Computed values

r2SCAN run on ordered Sc0.5In0.5N (P4/mmm) finished: mean electron effective mass = 0.13 m_e
r²SCAN+D3(BJ) run on ReZrS2Te2 (P-6m2), at 0.5 gigapascals finished: lattice constant a = 3.399 Å, lattice constant c = 13.53 Å, density = 7.316 g/cm³, mean distance to the nearest neighbour = 2.663 Å, shortest distance from S to its first shell of neighbours = 2.414 Å, longest distance from S to its first shell of neighbours = 2.414 Å
PBE run on Sn3Si2GeO12 (P2) finished: volume = 14.9 Å³/atom
PBE+D3(BJ) run on ZnTe (zinc telluride) (R3m) finished: formation energy = -0.38 eV/atom; vs measured: ZnTe (zincblende, F-43m): formation enthalpy -120.5 kJ/mol (298 K)
PBE run on Er3Mn8B6 (Fmmm) finished: volume = 11.9 Å³/atom
PET-MAD-S 1.6 (machine-learned potential) run on La-123 (La-123), (001) biaxial strain, ε = -1% finished: energy relative to the unstrained cell = 2.341 meV/atom, mean in-plane stress, positive in tension = -2.844 GPa
EAM (force field) run on dhcp silver finished: bulk modulus = 104 GPa; vs measured: Ag (Fm-3m): bulk modulus 100.7 GPa (298 K, isothermal)
PET-OMat-S (machine-learned potential) run on GeS (germanium monosulfide), 2D sheet finished: mean in-plane Young's modulus of the sheet = 22.08 N/m